First-principles data

Compound	System	Functional	Remark	Surface energy [J/m2]
orthorhombic SnF2	(001) surface plane, 12.4 Å thick film	PBE	doubtful: it includes the strain energy of another functional's geometry	0.28